Compound	Symmetry	Case	Theory	Result	measured
YCo5	P6/mmm	-	PBEsol	spin polarisation of the electronic states near the Fermi level -71.71 %; largest local magnetic moment (spin contribution) 1.566 μ_B	ordered moment 1.74 μB (CaCu5 type, for Co, neutron diffraction)
Ta2WMoS8	Pmm2	neutral Ta vacancy (site 2 of 2), 24-atom cell	optB88-vdW	electronic density of states near the Fermi level (within about 0.4 eV) 0.526 states/eV per atom	-
AlBN2	-	sheet	LDA	electron affinity χ 1.85 eV	-
brookite titania	Pbca	(010)-oriented surface, thickness t = 13.8 Å	Buckingham (force field)	specific surface energy 2.18 J m-2	TiO2 (brookite, Pbca): mean surface energy 1 J/m² (calorimetry)